- amorphous Ga-Zn oxide (Ga:Zn = 1:1), Zn atom (neighbours O at 1.91, 2.00, 2.06 and 2.09 Å; nearest metal Zn at 2.66 Å; 4.35 Å from the defect) at an O vacancy (charge +1; the missing O was bonded to 2 Ga and 2 Zn; nearest metals Ga at 1.7 Å, Zn at 2.0 Å, Ga at 2.5 Å, Zn at 2.7 Å and Zn at 2.9 Å): r2SCAN (remark: a learned potential made the glass; this form is never the stable one in HSE06) net s spin on the atom (in its PAW sphere) 0.002 electrons, net p spin on the atom (in its PAW sphere) 0.001 electrons, net d spin on the atom (in its PAW sphere) 0.000 electrons
- non-crystalline In–Ga–Zn oxide with [In]:[Ga]:[Zn] = 2:1:2, O atom (neighbours Ga at 1.91 Å (which has 4 O), Zn at 2.00 Å (4 O), Zn at 2.08 Å (4 O), In at 2.31 Å (5 O); 2.37 Å from the defect) at interstitial H (charge 0; as H on metal; nearest metals Zn at 1.7 Å, Zn at 2.0 Å, In at 3.1 Å, Ga at 3.1 Å and Zn at 3.3 Å): HSE06 on r2SCAN geometries (remark: a learned potential made the glass; the structure isn't a minimum in HSE06; this form is never the stable one in HSE06) net s spin on the atom (in its PAW sphere) 0.007 electrons, net p spin on the atom (in its PAW sphere) 0.149 electrons
- amorphous indium-gallium oxide (2:1 In:Ga), O atom (neighbours Ga at 1.93 Å (which has 5 O), In at 2.27 Å (5 O), In at 2.28 Å (7 O), In at 2.34 Å (6 O); H at 1.87 Å; 1.87 Å from the defect) at interstitial H (charge 0; as H on metal; nearest metals In at 2.1 Å, Ga at 2.7 Å, In at 2.8 Å, In at 3.2 Å and Ga at 3.2 Å): HSE06 on r2SCAN geometries (remark: a learned potential made the glass; the structure isn't a minimum in HSE06; this form is never the stable one in HSE06) net s spin on the atom (in its PAW sphere) 0.013 electrons, net p spin on the atom (in its PAW sphere) 0.212 electrons
- amorphous gallium-zinc oxide (5:1 Ga:Zn), O atom (neighbours Ga at 1.90 Å (which has 3 O), Ga at 1.91 Å (4 O), Ga at 1.92 Å (4 O); 3.18 Å from the defect) at an O vacancy holding one H (charge 0; as H on metal; the missing O was bonded to 3 Ga; nearest metals Ga at 1.7 Å, Ga at 1.8 Å, Ga at 2.4 Å, Ga at 3.4 Å and Ga at 3.7 Å): r2SCAN (remark: a learned potential made the glass; this form is never the stable one in HSE06) net s spin on the atom (in its PAW sphere) 0.006 electrons, net p spin on the atom (in its PAW sphere) 0.050 electrons
- amorphous InGaZnO4 (a-InGaZnO4), Ga atom (neighbours O at 1.79, 1.82 and 1.88 Å; nearest metal Zn at 3.10 Å; 1.86 Å from the defect) with the most spin in its sphere at an O vacancy (charge +1; the missing O was bonded to 1 In, 1 Ga and 2 Zn; nearest metals Ga at 1.9 Å, Zn at 2.0 Å, In at 2.5 Å, Zn at 2.6 Å and Zn at 3.3 Å): LAK on r2SCAN geometries (remark: a learned potential made the glass; it may ionize in a larger cell; this form is never the stable one in HSE06) net s spin on the atom (in its PAW sphere) 0.061 electrons, net p spin on the atom (in its PAW sphere) 0.072 electrons, net d spin on the atom (in its PAW sphere) 0.011 electrons
- amorphous Ga-Zn oxide (Ga:Zn = 1:2), Zn atom (neighbours O at 1.84, 1.87 and 2.07 Å; nearest metal Zn at 2.81 Å; 2.16 Å from the defect) at an O vacancy (charge +1; the missing O was bonded to 1 Ga and 3 Zn; nearest metals Ga at 2.0 Å, Zn at 2.2 Å, Zn at 2.3 Å, Zn at 2.7 Å and Zn at 3.3 Å): HSE06 on r2SCAN geometries (remark: a learned potential made the glass; this form is never the stable one in HSE06) net s spin on the atom (in its PAW sphere) 0.001 electrons, net p spin on the atom (in its PAW sphere) 0.006 electrons, net d spin on the atom (in its PAW sphere) 0.009 electrons
- amorphous In-Zn oxide (In:Zn = 1:5), In atom (neighbours O at 2.13, 2.14, 2.15, 2.16 and 2.18 Å; nearest metal Zn at 2.92 Å; 4.47 Å from the defect) at interstitial H (charge 0; as H on metal; nearest metals Zn at 1.8 Å, In at 2.0 Å, Zn at 2.8 Å, Zn at 2.9 Å and Zn at 3.0 Å): LAK on r2SCAN geometries (remark: a learned potential made the glass; the structure isn't a minimum in HSE06; this form is never the stable one in HSE06) net s spin on the atom (in its PAW sphere) -0.001 electrons, net p spin on the atom (in its PAW sphere) 0.000 electrons, net d spin on the atom (in its PAW sphere) 0.001 electrons
- amorphous indium-zinc oxide (2:1 In:Zn), O atom (neighbours In at 2.07 Å (which has 5 O), In at 2.07 Å (4 O), In at 2.25 Å (5 O); 2.17 Å from the defect) at an O vacancy holding one H (charge 0; as H on metal; the missing O was bonded to 4 In; nearest metals In at 2.0 Å, In at 2.2 Å, In at 2.2 Å, In at 2.7 Å and Zn at 3.6 Å): r2SCAN (remark: a learned potential made the glass; it may ionize in a larger cell; this form is never the stable one in HSE06) net s spin on the atom (in its PAW sphere) 0.007 electrons, net p spin on the atom (in its PAW sphere) 0.072 electrons
- amorphous indium-zinc oxide (1:2 In:Zn), Zn atom (neighbours O at 1.94, 1.99, 2.06 and 2.24 Å; H at 1.66 Å; nearest metal Zn at 2.76 Å; 1.66 Å from the defect) at interstitial H (charge 0; as H on metal; nearest metals Zn at 1.7 Å, Zn at 1.8 Å, In at 2.8 Å, Zn at 2.9 Å and Zn at 3.3 Å): r2SCAN (remark: a learned potential made the glass; the structure isn't a minimum in HSE06; this form is never the stable one in HSE06) net s spin on the atom (in its PAW sphere) -0.004 electrons, net p spin on the atom (in its PAW sphere) 0.005 electrons, net d spin on the atom (in its PAW sphere) 0.058 electrons
- non-crystalline In–Ga–Zn oxide with [In]:[Ga]:[Zn] = 4:2:3, O atom (neighbours Zn at 1.99 Å (which has 4 O), Zn at 2.00 Å (4 O), In at 2.10 Å (4 O), In at 2.21 Å (4 O); 2.78 Å from the defect) at an O vacancy (charge +1; the missing O was bonded to 2 In and 1 Zn; nearest metals In at 2.0 Å, Zn at 2.1 Å, In at 2.2 Å, Ga at 3.5 Å and In at 3.5 Å): HSE06 on r2SCAN geometries (remark: a learned potential made the glass; it may ionize in a larger cell; this form is never the stable one in HSE06) net s spin on the atom (in its PAW sphere) 0.018 electrons, net p spin on the atom (in its PAW sphere) 0.086 electrons
- amorphous indium-gallium oxide (1:1 In:Ga), H atom (neighbours In at 2.44 Å (which has 5 O); nearest O at 2.69 and 2.73 Å; H at 0.760 Å) at an O vacancy holding two H (charge +1; as H2; the missing O was bonded to 1 In and 2 Ga; nearest metals Ga at 1.8 Å, In at 2.1 Å, Ga at 3.0 Å, Ga at 3.0 Å and Ga at 3.2 Å): HSE06 on r2SCAN geometries (remark: a learned potential made the glass; it may ionize in a larger cell; this form is never the stable one in HSE06) net s spin on the atom (in its PAW sphere) -0.002 electrons
- amorphous gallium-zinc oxide (1:5 Ga:Zn), Zn atom (neighbours O at 1.95, 1.95 and 1.98 Å; nearest metal Zn at 2.65 Å; 1.37 Å from the defect) with the most spin in its sphere at an O vacancy (charge +1; the missing O was bonded to 1 Ga and 3 Zn; nearest metals Zn at 1.4 Å, Zn at 2.1 Å, Zn at 2.2 Å, Ga at 2.3 Å and Zn at 3.4 Å): LAK on r2SCAN geometries (remark: a learned potential made the glass; this form is never the stable one in HSE06) net s spin on the atom (in its PAW sphere) 0.072 electrons, net p spin on the atom (in its PAW sphere) 0.073 electrons, net d spin on the atom (in its PAW sphere) 0.000 electrons
- non-crystalline In–Ga–Zn oxide with [In]:[Ga]:[Zn] = 1:3:6, O atom (neighbours Ga at 1.86 Å (which has 3 O), Zn at 2.02 Å (4 O), Zn at 2.10 Å (4 O), Zn at 2.16 Å (5 O); 3.2 Å from the defect) at an O vacancy (charge +1; the missing O was bonded to 1 Ga and 2 Zn; nearest metals Zn at 1.6 Å, Ga at 1.8 Å, Zn at 2.4 Å, Zn at 2.6 Å and Ga at 2.8 Å): HSE06 on r2SCAN geometries (remark: a learned potential made the glass; this form is never the stable one in HSE06) net s spin on the atom (in its PAW sphere) 0.004 electrons, net p spin on the atom (in its PAW sphere) 0.056 electrons
- amorphous Ga2O3 (a-Ga2O3), H atom (neighbours Ga at 1.71 Å (which has 3 O), Ga at 1.74 Å (4 O); nearest O at 2.50 and 2.58 Å) at an O vacancy holding one H (charge 0; as H on metal; the missing O was bonded to 3 Ga; nearest metals Ga at 1.8 Å, Ga at 1.8 Å, Ga at 1.9 Å, Ga at 3.1 Å and Ga at 3.7 Å): LAK on r2SCAN geometries (remark: a learned potential made the glass; this form is never the stable one in HSE06) net s spin on the atom (in its PAW sphere) 0.000 electrons
- amorphous In-Ga oxide (In:Ga = 1:2), In atom (neighbours O at 2.10, 2.12, 2.13, 2.16, 2.23 and 2.42 Å; nearest metal In at 3.08 Å; 6.12 Å from the defect) at an O vacancy (charge +1; the missing O was bonded to 1 In and 2 Ga; nearest metals Ga at 1.7 Å, In at 1.9 Å, Ga at 2.3 Å, In at 2.7 Å and Ga at 3.5 Å): r2SCAN (remark: a learned potential made the glass; this form is never the stable one in HSE06) net s spin on the atom (in its PAW sphere) 0.003 electrons, net p spin on the atom (in its PAW sphere) 0.001 electrons, net d spin on the atom (in its PAW sphere) 0.000 electrons
- non-crystalline In–Ga–Zn oxide with [In]:[Ga]:[Zn] = 3:1:1, In atom (neighbours O at 2.08, 2.14, 2.21, 2.23, 2.26 and 2.35 Å; nearest metal Zn at 3.11 Å; 5.01 Å from the defect) at an O vacancy holding one H (charge 0; as H on metal; the missing O was bonded to 4 In; nearest metals In at 2.1 Å, In at 2.1 Å, In at 2.6 Å, In at 2.6 Å and In at 2.9 Å): HSE06 on r2SCAN geometries (remark: a learned potential made the glass; it may ionize in a larger cell; this form is never the stable one in HSE06) net s spin on the atom (in its PAW sphere) 0.005 electrons, net p spin on the atom (in its PAW sphere) 0.002 electrons, net d spin on the atom (in its PAW sphere) 0.000 electrons
- non-crystalline In–Ga–Zn oxide with [In]:[Ga]:[Zn] = 1:3:2, Ga atom (neighbours O at 1.84, 1.85, 1.86 and 1.92 Å; nearest metal Zn at 2.82 Å; 4.86 Å from the defect) at an O vacancy holding one H (charge 0; as H on metal; the missing O was bonded to 1 Ga and 3 Zn; nearest metals Zn at 1.4 Å, Ga at 1.8 Å, Ga at 3.2 Å, Zn at 3.4 Å and Ga at 3.6 Å): LAK on r2SCAN geometries (remark: a learned potential made the glass; this form is never the stable one in HSE06) net s spin on the atom (in its PAW sphere) 0.004 electrons, net p spin on the atom (in its PAW sphere) 0.004 electrons, net d spin on the atom (in its PAW sphere) 0.001 electrons
- non-crystalline In–Ga–Zn oxide with [In]:[Ga]:[Zn] = 2:1:3, Zn atom (neighbours O at 1.89, 1.94 and 1.96 Å; nearest metal In at 2.97 Å; 1.82 Å from the defect) at an O vacancy (charge +1; the missing O was bonded to 2 In and 2 Zn; nearest metals In at 1.8 Å, Zn at 1.8 Å, Zn at 2.4 Å, In at 2.4 Å and Zn at 3.7 Å): LAK on r2SCAN geometries (remark: a learned potential made the glass; it may ionize in a larger cell; this form is never the stable one in HSE06) net s spin on the atom (in its PAW sphere) 0.015 electrons, net p spin on the atom (in its PAW sphere) 0.033 electrons, net d spin on the atom (in its PAW sphere) 0.018 electrons
- amorphous In-Zn oxide (In:Zn = 1:3), Zn atom (neighbours O at 1.97, 2.02, 2.03 and 2.03 Å; nearest metal Zn at 2.69 Å; 5.11 Å from the defect) at an O vacancy (charge +1; the missing O was bonded to 1 In and 3 Zn; nearest metals Zn at 1.9 Å, Zn at 2.0 Å, Zn at 2.1 Å, In at 2.2 Å and Zn at 3.1 Å): LAK on r2SCAN geometries (remark: a learned potential made the glass; it may ionize in a larger cell; this form is never the stable one in HSE06) net s spin on the atom (in its PAW sphere) 0.002 electrons, net p spin on the atom (in its PAW sphere) 0.002 electrons, net d spin on the atom (in its PAW sphere) 0.001 electrons
- non-crystalline In–Ga–Zn oxide with [In]:[Ga]:[Zn] = 1:4:1, O atom (neighbours Ga at 1.88 Å (which has 5 O), Ga at 1.89 Å (4 O), Ga at 1.90 Å (3 O); 2.93 Å from the defect) at an O vacancy (charge +1; the missing O was bonded to 1 In and 2 Ga; nearest metals Ga at 1.8 Å, Ga at 2.0 Å, In at 3.1 Å, Ga at 3.2 Å and Zn at 3.3 Å): HSE06 on r2SCAN geometries (remark: a learned potential made the glass; this form is never the stable one in HSE06) net s spin on the atom (in its PAW sphere) 0.007 electrons, net p spin on the atom (in its PAW sphere) 0.038 electrons
- amorphous gallium-zinc oxide (2:1 Ga:Zn), Zn atom (neighbours O at 1.93, 1.94 and 2.03 Å; nearest metal Ga at 2.64 Å; 3.05 Å from the defect) at an O vacancy holding one H (charge 0; as H on metal; the missing O was bonded to 2 Ga and 1 Zn; nearest metals Ga at 1.9 Å, Ga at 2.0 Å, Zn at 2.1 Å, Ga at 2.6 Å and Zn at 3.1 Å): HSE06 on r2SCAN geometries (remark: a learned potential made the glass; this form is never the stable one in HSE06) net s spin on the atom (in its PAW sphere) 0.043 electrons, net p spin on the atom (in its PAW sphere) 0.049 electrons, net d spin on the atom (in its PAW sphere) 0.015 electrons
- non-crystalline In–Ga–Zn oxide with [In]:[Ga]:[Zn] = 2:1:1, O atom (neighbours Ga at 1.86 Å (which has 5 O), Ga at 1.93 Å (5 O), In at 2.16 Å (4 O); 3.34 Å from the defect) at an O vacancy (charge +1; the missing O was bonded to 2 In and 1 Ga; nearest metals In at 1.9 Å, Ga at 2.2 Å, In at 2.2 Å, Zn at 3.8 Å and In at 3.9 Å): HSE06 on r2SCAN geometries (remark: a learned potential made the glass; this form is never the stable one in HSE06) net s spin on the atom (in its PAW sphere) 0.003 electrons, net p spin on the atom (in its PAW sphere) 0.046 electrons
- amorphous In-Ga-Zn oxide (In:Ga:Zn = 2:3:1), H atom (neighbours Ga at 1.63 Å (which has 4 O), Ga at 2.00 Å (5 O); nearest O at 2.41 and 2.53 Å) at an O vacancy holding one H (charge 0; as H on metal; the missing O was bonded to 2 In and 2 Ga; nearest metals In at 1.7 Å, Zn at 1.8 Å, Ga at 2.2 Å, Ga at 3.2 Å and Ga at 3.6 Å): HSE06 on r2SCAN geometries (remark: a learned potential made the glass; it may ionize in a larger cell; this form is never the stable one in HSE06) net s spin on the atom (in its PAW sphere) 0.007 electrons
- amorphous In2O3 (a-In2O3), O atom (neighbours In at 2.04 Å (which has 3 O), In at 2.10 Å (5 O), In at 2.27 Å (5 O); 3.08 Å from the defect) at an O vacancy (charge +1; the missing O was bonded to 4 In; nearest metals In at 1.9 Å, In at 2.2 Å, In at 2.2 Å, In at 2.7 Å and In at 4.0 Å): HSE06 on r2SCAN geometries (remark: a learned potential made the glass; it may ionize in a larger cell; this form is never the stable one in HSE06) net s spin on the atom (in its PAW sphere) 0.005 electrons, net p spin on the atom (in its PAW sphere) 0.051 electrons
- non-crystalline In–Ga–Zn oxide with [In]:[Ga]:[Zn] = 1:1:2, Ga atom (neighbours O at 1.84, 1.85, 1.85 and 1.89 Å; nearest metal Ga at 3.14 Å; 2.69 Å from the defect) at interstitial H (charge 0; as H on metal; nearest metals Zn at 1.7 Å, Zn at 2.3 Å, In at 2.7 Å, Ga at 2.7 Å and Zn at 3.0 Å): LAK on r2SCAN geometries (remark: a learned potential made the glass; this form is never the stable one in HSE06) net s spin on the atom (in its PAW sphere) -0.002 electrons, net p spin on the atom (in its PAW sphere) -0.003 electrons, net d spin on the atom (in its PAW sphere) -0.001 electrons
- amorphous In-Ga-Zn oxide (In:Ga:Zn = 3:1:2), H atom (neighbours Zn at 1.84 Å (which has 4 O), In at 2.31 Å (5 O); nearest O at 2.17 and 2.40 Å) with the most spin in its sphere at interstitial H (charge 0; as H on metal; nearest metals Zn at 1.8 Å, In at 2.3 Å, In at 2.8 Å, Zn at 3.0 Å and Ga at 3.1 Å): LAK on r2SCAN geometries (remark: a learned potential made the glass; the structure isn't a minimum in HSE06; this form is never the stable one in HSE06) net s spin on the atom (in its PAW sphere) 0.265 electrons
- non-crystalline In–Ga–Zn oxide with [In]:[Ga]:[Zn] = 10:1:1, In atom (neighbours O at 2.17, 2.18, 2.18, 2.23, 2.25 and 2.27 Å; nearest metal In at 3.08 Å; 4.69 Å from the defect) at an O vacancy (charge +1; the missing O was bonded to 3 In; nearest metals In at 2.0 Å, In at 2.2 Å, In at 2.3 Å, In at 3.1 Å and In at 3.6 Å): HSE06 on r2SCAN geometries (remark: a learned potential made the glass; it may ionize in a larger cell; this form is never the stable one in HSE06) net s spin on the atom (in its PAW sphere) 0.005 electrons, net p spin on the atom (in its PAW sphere) 0.001 electrons, net d spin on the atom (in its PAW sphere) 0.000 electrons
- non-crystalline In–Ga–Zn oxide with [In]:[Ga]:[Zn] = 3:2:1, In atom (neighbours O at 2.09, 2.18, 2.19, 2.25, 2.30 and 2.37 Å; nearest metal Ga at 3.03 Å; 3.36 Å from the defect) at an O vacancy (charge +1; the missing O was bonded to 1 In, 1 Ga and 1 Zn; nearest metals In at 2.2 Å, Ga at 2.5 Å, Zn at 2.6 Å, Zn at 2.7 Å and In at 3.4 Å): r2SCAN (remark: a learned potential made the glass; it may ionize in a larger cell; this form is never the stable one in HSE06) net s spin on the atom (in its PAW sphere) 0.008 electrons, net p spin on the atom (in its PAW sphere) 0.001 electrons, net d spin on the atom (in its PAW sphere) 0.000 electrons